When sulfur (S) in I4/mmm is calculated with rVV10, the electronic density of states near the Fermi level (within about 0.2 eV) is 0.357 states/eV per atom and the average Fermi velocity is 8.111 10⁵ m/s.
We ran r2SCAN on Gd4BiSbN4 in P4/mmm (fixed Gd4BiSbO4 cell) and found that its calculated E_gap is 0.00 eV.